Computed values

Cu single atom on pristine 1H-phase WS2 monolayer, free-standing, where it lands by r²SCAN+rVV10 (remark: this method missed its lab check) => perpendicular distance from the mid-plane of the sheet 2.83 angstrom
InP (F-43m), CTB on (111), a rotation twin, under 3% compressive strain along the plane's normal, counting the work against that constant stress by HSE06 on r²SCAN geometries => electron potential-energy step across the fault, towards the cation face 0.023 eV
Ta3N5 glass, reaction Ta-N + HF → Ta-F + H-N of one molecule with one Ta-N bond, at one 2.08 Å bond picked for a low transition state, with the attacked Ta bonded to 6 N, and the leaving N to 3 Ta at angles of 90° and 100° to the bond by PBE0-D3(BJ) on r²SCAN+rVV10 geometries (remark: a learned potential made the glass; the molecule falls apart with no barrier; the attacked bond doesn't fully break) => calculated band gap Eg of the simulation cell (Γ point, product) 3.04 eV
a 5-layer stack of WSe2 in AbA BcB AbA BcB CbC stacking, sites lettered from the bottom, anions in capitals by rev-vdW-DF2 (remark: not checked against measurements) => ΔV (electrostatic potential averaged over atomic sites, layer 2 − layer 1, counted from the bottom) -40.8 mV, ΔV (electrostatic potential averaged over atomic sites, layer 3 − layer 2, counted from the bottom) 50.2 mV, ΔV (electrostatic potential averaged over atomic sites, layer 4 − layer 3, counted from the bottom) -51.3 mV, ΔV (electrostatic potential averaged over atomic sites, layer 5 − layer 4, counted from the bottom) -10.7 mV